Calculated properties

Formula; Space group; Theory; Elastic constant C44 [GPa]; Highest zone-center phonon frequency of the computed cell [1/cm]; Poisson's ratio (Voigt–Reuss–Hill average); Longitudinal sound speed in the polycrystalline material [km/s]; Transverse wave speed cT in a polycrystalline solid [km/s]; Debye temperature (elastic) [K]
Mg3SeO6; R-3; GGA-PBEsol; 85.38; 746.7; 0.254; 7.918; 4.546; 692.0